HSE06+SOC predicts that tristrontium dibismuthide (R$\bar{3}$, no. 148) has an undoped Seebeck coefficient at room temperature of 118 μV/K, an undoped Seebeck coefficient at 600 K of 74 μV/K and an undoped Seebeck coefficient at 900 K of 84 μV/K.
r²SCAN+SOC predicts that CuAlOSe (P4/nmm, no. 129) (remark: The undoped crystal's own electrons and holes change the coefficient by 10 μV/K or more up to 10²¹ per cm³ at 300 K, up to 10²¹ at 600 K and up to 10²¹ at 900 K, and the second set's often at heavier doping and lower temperature too. Those values hang on the overlap, and on giving electrons and holes the same relaxation time. r2SCAN can close a real gap. HSE06 gives these bands no gap) has an undoped a-axis Seebeck coefficient at room temperature of 40 μV/K, an undoped a-axis Seebeck coefficient at 600 K of 50 μV/K, an undoped a-axis Seebeck coefficient at 900 K of 49 μV/K, a S$_{c}$ (undoped, 300 K) of 25 μV/K, a S$_{c}$ (undoped, 600 K) of 38 μV/K and a S$_{c}$ (undoped, 900 K) of 37 μV/K.
r²SCAN+SOC predicts that the lanthanum indium telluride LaInTe$_{2}$ (Amm2, no. 38) (remark: The undoped crystal's own electrons and holes change the coefficient by 10 μV/K or more up to 10¹⁹ per cm³ at 600 K and up to 10²⁰ at 900 K, and the second set's often at heavier doping and lower temperature too. Those values, of which some even have their sign reversed, hang on the gap, and on giving electrons and holes the same relaxation time. r2SCAN usually makes a gap too narrow. HSE06 gives these bands a gap of 0.41 eV) has an undoped Seebeck coefficient at room temperature of -228 μV/K, an undoped Seebeck coefficient at 600 K of -100 μV/K and an undoped Seebeck coefficient at 900 K of -48 μV/K.
r²SCAN+SOC gives intermetallic SrCdBi$_{2}$ (I4/mmm, no. 139) (remark: The undoped crystal's own electrons and holes change the coefficient by 10 μV/K or more up to 10²⁰ per cm³ at 300 K, up to 10²¹ at 600 K and up to 10²¹ at 900 K, and the second set's often at heavier doping and lower temperature too. Those values, of which some even have their sign reversed, hang on the overlap, and on giving electrons and holes the same relaxation time. r2SCAN can close a real gap. HSE06 gives these bands no gap) an undoped a-axis Seebeck coefficient at room temperature of -98 μV/K, an undoped a-axis Seebeck coefficient at 600 K of -91 μV/K, an undoped a-axis Seebeck coefficient at 900 K of -80 μV/K, a S$_{c}$ (undoped, 300 K) of 48 μV/K, a S$_{c}$ (undoped, 600 K) of 51 μV/K and a S$_{c}$ (undoped, 900 K) of 43 μV/K.